{"formula": "clean (0001) surface of ruthenium in comparison with amorphous Ta2O5 bearing 4.7 OH per square nanometer", "case": "initial uptake of tricarbonyl(trimethylenemethane)ruthenium after the inhibitor 3-hexyne (100 Pa; a full layer wherever it stays), precursor pressure of 10 Pa", "xc": "transition-state theory on r2SCAN+rVV10 (no better than guessing on published processes)", "remark": "this method missed its lab check on sticking probabilities; first steps on ideal surfaces, not a film's selectivity; one patch of a glass that a learned potential made; the limits are for a further step that takes 1 s or no time; the slab has a lower form; this approach missed its lab check on selectivity; uptake on Ru(0001) is rough; uptake on Ta2O5 may be too low", "lower limit of log10 r_uptake(Ru(0001)) − log10 r_uptake(Ta2O5) at 150 °C": -14.5, "lower limit of log10 r_uptake(Ru(0001)) − log10 r_uptake(Ta2O5) at 250 °C": -11.8, "lower limit of log10 r_uptake(Ru(0001)) − log10 r_uptake(Ta2O5) at 350 °C": -10.0, "upper limit of the log10 uptake-rate ratio Ru(0001)/Ta2O5 at 150 °C": -13.3, "upper limit of the log10 uptake-rate ratio Ru(0001)/Ta2O5 at 250 °C": -8.3, "upper limit of the log10 uptake-rate ratio Ru(0001)/Ta2O5 at 350 °C": -5.6}